Computed values

Formula	Symmetry	Case	Method	Result
brownmillerite Sr2In2O5	Ima2	-1% uniaxial strain along [010]	HSE	calculated minimum direct band gap 2.346 eV; strain energy E$_{s}$ 0.699 meV/atom; uniaxial stress (tension positive) -1.306 GPa
As$_{4}$Ga$_{5}$InP$_{2}$	Pm	-	DSH	calculated minimum direct band gap 1.483 eV